Computed values

According to DFT (r2SCAN), P_Al at the (101)[010] symmetric tilt grain boundary in θ-CuAl2 (most stable site, solute coverage of 1 atom per 0.92 nm²) (remark: a lower structure of the clean boundary exists) has a distance between the phosphorus solute and its closest copper neighbor of 2.34 angstrom, a distance between the phosphorus solute and its closest aluminum neighbor of 2.43 angstrom and an atomic volume of the P solute (Voronoi) of 15.4 Å^3.